Calculated properties

With GGA-PBEsol, we obtain for Mo2W8NbTa (No. 2) a bulk modulus of 294 GPa. With r²SCAN, we obtain for CaSr2SbCl3 (No. 123) a volume of 33.8 Å³ per atom. With r²SCAN, we obtain for Pt2LuLa (No. 38) a density of states within about 0.2 eV of the Fermi level of 0.576 states/eV per atom and a mean Fermi velocity of 4.972 10⁵ m/s. With r²SCAN, we obtain for Ti5Mo (Cmmm) (remark: without LO-TO splitting) a highest zone-center phonon of 258 cm⁻¹. With r2SCAN+rVV10, we obtain for MgSrS2O8 (No. 164) a volume of 13.0 Å³ per atom. Calculations on AgLa2Si (No. 47) with r²SCAN yield a density of states within about 0.2 eV of the Fermi level of 0.686 states/eV per atom, a mean Fermi velocity of 3.629 10⁵ m/s, a Drude plasma energy (mean over directions) of 3.650 eV and a resistivity times mean free path, ρλ (mean over directions) of 19.20 10⁻¹⁶ Ω m². Calculations on CdHgSeTe (Pm) with r²SCAN yield a shortest distance from Se to its first shell of neighbours of 2.676 Å and a longest distance from Se to its first shell of neighbours of 2.730 Å. Calculations on Zn3CdS3Se (No. 160) with GGA-PBEsol yield a bulk modulus of 69 GPa. With GGA-PBEsol, we obtain for MgCdSeTe (R3m) a formation energy of -0.75 eV per atom. With r²SCAN, we obtain for GaAlZn3CdNa2Te8 (No. 1) a theoretical band gap of 1.69 eV. With PBEsol+D3(BJ), we obtain for MgBaS2O8 (No. 164) (remark: doubtful: it includes the strain energy of another functional's geometry) a formation energy of -2.24 eV per atom. With HSE, we obtain for AuLaN (No. 129) a lowest optical phonon at the zone centre (negative if imaginary) of 67.72 cm⁻¹.